Simulation summary

Task: estimate the r²SCAN with HSE06's edges result for pyrite-type ZnS2 (partner: Ag(001)).
Answer: electron Schottky barrier height ΦBn at the interface with Ag(001) from r2SCAN with HSE06 band edges 1.02 eV and r2SCAN hole SBH in contact with Ag(001) using band edges from HSE06 1.48 eV